[HISS] nitrogen-on-oxygen substitutional defect in InGaZnO4 (amorphous, low density, 5.24 g/cm³), 3-fold O site, pre-defect distances 1.81/1.86 Å to Ga and 2.00 Å to Zn (remark: a learned potential made the glass; not checked against measurements, and a related check on crystals missed; one site in one model; includes a lasting rearrangement of the glass): transition level ε(−1/+1) measured down from the CBM = 1.27 eV, transition level ε(−1/+1) measured from the VBM = 2.21 eV
[transition-state theory on HSE06-D3(BJ)//r²SCAN+rVV10] a-SiO2 (4.1 OH/nm²), reaction O-H* + Hf(NEtMe)4 → O-Hf(NEtMe)3* + HNEtMe (Hf(NEtMe)4 = tetrakis(ethylmethylamido)hafnium) at a full inhibitor layer of (dimethylamino)trimethylsilane (bound by SiMe3(NMe2) + H* → SiC3H9* + C2H7N; 2.8 per nm²), less one molecule per cell,, lateral cell area 1.45 nm², under 10 Pa of gas (remark: not checked against measurements; from a constrained structure, not a true saddle; one patch of a glass that a learned potential made; the slab has a lower form; with estimated vibrations): Arrhenius activation energy at 250 °C, relative to the adsorbed state = 0.47 eV, log10 k_fwd (k_fwd in s⁻¹, adsorbed reactant) at 250 °C = 4.2, decadic logarithm of the reverse reaction rate constant, k in s⁻¹, at 250 °C = -1.0, log10 of the reactive sticking coefficient at 250 °C = -8.5